Computed values

PET-MAD-S 1.6 (machine-learned potential) gives CuCsO2 [#63] (-1.5% equibiaxial strain in (001)) a strain-induced change in total energy of 2.460 meV/atom and an average in-plane normal stress (+ tensile, − compressive) of -1.230 GPa.
PET-OMAD-S (machine-learned potential) gives HgCdSSe [#156] (-1% equibiaxial strain in (0001)) a strain-induced change in total energy of 1.468 meV/atom and an average in-plane normal stress (+ tensile, − compressive) of -0.880 GPa.
GGA-PBEsol gives Al2PAs [#160] (-1% equibiaxial strain in (0001)) a strain-induced change in total energy of 2.433 meV/atom and an average in-plane normal stress (+ tensile, − compressive) of -1.774 GPa.
GGA-PBE predicts that TiZrHf2O8 [#25] (+1.5% strain applied along the [100] axis) has a strain-induced change in total energy of 2.192 meV/atom and a σ (uniaxial, tension positive) of 3.569 GPa.
r2SCAN+D3(BJ) predicts that BiSb3SeTe5 [#8] (-1% equibiaxial strain in (001)) has a strain-induced change in total energy of 1.629 meV/atom and an average in-plane normal stress (+ tensile, − compressive) of -0.804 GPa.
MACE-MPA-0 (machine-learned potential) predicts that B2 ZrCu (-1.6% strain applied along the [110] axis) has a strain-induced change in total energy of 1.123 meV/atom and a σ (uniaxial, tension positive) of -1.242 GPa.
SevenNet-0 (machine-learned potential) predicts that Bi2Sn2Ni3 [#8] (-2% strain applied along the [100] axis) has a strain-induced change in total energy of 1.349 meV/atom and a σ (uniaxial, tension positive) of -1.109 GPa.
SevenNet-l3i5+D3(BJ) (machine-learned potential) gives NbTaLi2O6 [#5] (uniaxial [010] strain of +3.6%, laterally clamped) a strain-induced change in total energy of 9.263 meV/atom and a σ (uniaxial, tension positive) of 6.908 GPa.
SevenNet-l3i5 (machine-learned potential) predicts that B2 FeCo (+0.8% strain applied along the [001] axis) has a strain-induced change in total energy of 0.022 meV/atom and a σ (uniaxial, tension positive) of 0.077 GPa.
r²SCAN predicts that actinium nitride (AcN) [#186] (+1.5% equibiaxial strain in (0001)) has a strain-induced change in total energy of 2.345 meV/atom and an average in-plane normal stress (+ tensile, − compressive) of 1.009 GPa.
rigid-ion Morse (force field) predicts that cubic SrTiO3 [Pm-3m] (-2% uniaxial strain along [001]) has a strain-induced change in total energy of 2.776 meV/atom and a σ (uniaxial, tension positive) of -3.763 GPa.
GGA-PBE gives Sn5PbBa4O15 [#123] (+2% biaxial strain in (001), no Poisson relaxation) (remark: doubtful) a strain-induced change in total energy of 10.45 meV/atom.
PET-OMat-S (machine-learned potential) gives Ti3WC4 [#166] (-1% equibiaxial strain in (0001)) a strain-induced change in total energy of 3.593 meV/atom and an average in-plane normal stress (+ tensile, − compressive) of -5.688 GPa.
SevenNet-l3i5 (machine-learned potential) predicts that Al2NP [#156] (+1.5% biaxial strain in (0001), no Poisson relaxation) has a strain-induced change in total energy of 4.779 meV/atom and an average in-plane normal stress (+ tensile, − compressive) of 3.318 GPa.
DFT-LDA gives a two-dimensional crystal of MoSSe (strained +2% along both in-plane axes) a strain-induced change in total energy of 11.63 meV/atom and a mean normal membrane stress (tension positive) of 3.042 N/m.
DFT-LDA gives TiTa [Cmmm] (-1% biaxial strain in the (010) plane) (remark: doubtful: it includes the strain energy of another functional's geometry) a strain-induced change in total energy of -8.132 meV/atom.
GGA-PBEsol predicts that Ge2Sb2Se2Te3 [#8] (uniaxial [100] strain of +1.5%, laterally clamped) has a strain-induced change in total energy of 1.225 meV/atom and a σ (uniaxial, tension positive) of 0.951 GPa.
GFN1-xTB (tight binding) predicts that Al3In5P7As [#8] (-1.5% equibiaxial strain in (001)) has a strain-induced change in total energy of 2.714 meV/atom and an average in-plane normal stress (+ tensile, − compressive) of -1.205 GPa.
EAM (force field) predicts that Ni2Pt5CoFe2 [#99] (-0.5% equibiaxial strain in (100)) has a strain-induced change in total energy of 0.533 meV/atom and an average in-plane normal stress (+ tensile, − compressive) of -1.349 GPa.
B3LYP predicts that oldhamite (calcium sulphide) (+1% strain applied along the [001] axis) (remark: doubtful: it includes the strain energy of another functional's geometry) has a strain-induced change in total energy of -0.233 meV/atom.
r²SCAN gives Ti2ZrHfO8 [#8] (uniaxial [010] strain of -3%, laterally clamped) a strain-induced change in total energy of 10.90 meV/atom and a σ (uniaxial, tension positive) of -8.783 GPa.
GGA-PBEsol gives a two-dimensional crystal of ZnMgSn6O8 (strained +4% along both in-plane axes) a strain-induced change in total energy of 26.14 meV/atom and a mean normal membrane stress (tension positive) of 2.772 N/m.
PET-MAD-S 1.6 (machine-learned potential) predicts that Nb3Ta2TiN6 [#156] (+1.6% equibiaxial strain in (0001)) has a strain-induced change in total energy of 10.18 meV/atom and an average in-plane normal stress (+ tensile, − compressive) of 9.301 GPa.
optB88-vdW gives Pb2STe [#166] (+1% equibiaxial strain in (11-20)) a strain-induced change in total energy of 1.589 meV/atom and an average in-plane normal stress (+ tensile, − compressive) of 0.778 GPa.